DFT results

crystal & symmetry & method & result \\
\hline
Li2SiTe3 & Cmc21 & r²SCAN+rVV10 & density 4.00 g/cm³; energy above competing phases 33 meV/atom; cohesive energy 3.20 eV/atom \\
Sc3PdC4 & Immm, No. 71 & r2SCAN meta-GGA & density 5.11 g/cm³; energy above competing phases 73 meV/atom; cohesive energy 6.33 eV/atom; states at Fermi level 0.25 per eV per atom \\
Li3NbO4 & C2, No. 5 & r2SCAN meta-GGA & density 4.03 g/cm³; energy above competing phases 6 meV/atom; cohesive energy 5.44 eV/atom \\
PdAs & Fm-3m, No. 225 & r2SCAN meta-GGA & density 8.61 g/cm³; energy above competing phases 245 meV/atom; cohesive energy 3.60 eV/atom; states at Fermi level 0.52 per eV per atom \\
Y6Th9P16 & R-3m, No. 166 & r2SCAN meta-GGA & density 6.61 g/cm³; cohesive energy 6.00 eV/atom; states at Fermi level 0.288 per eV per atom \\
1T-Sc2CCl2 & - & rev-vdW-DF2 & density 3.19 g/cm³; energy above competing phases -83 meV/atom \\
LuSn3 & Pm-3m & r2SCAN meta-GGA & density 8.74 g/cm³; energy above competing phases 113 meV/atom; cohesive energy 3.79 eV/atom; states at Fermi level 0.55 per eV per atom \\
Sr(OH)Cl & P63mc, No. 186 & r2SCAN meta-GGA & density 3.13 g/cm³; energy above competing phases -49 meV/atom; cohesive energy 4.42 eV/atom \\
K11Na10Cl21 & C2/m & r²SCAN+rVV10 & density 2.10 g/cm³; cohesive energy 3.35 eV/atom \\
Li4SrAs2 & R-3m & r2SCAN meta-GGA & density 3.28 g/cm³; energy above competing phases -13 meV/atom; cohesive energy 2.98 eV/atom \\
Mg2ScSbO6 & R3 & r2SCAN meta-GGA & density 4.68 g/cm³; energy above competing phases 16 meV/atom; cohesive energy 5.44 eV/atom \\
LiBeVO4 & Cmcm, No. 63 & r2SCAN meta-GGA & density 3.18 g/cm³; energy above competing phases 96 meV/atom; cohesive energy 5.62 eV/atom \\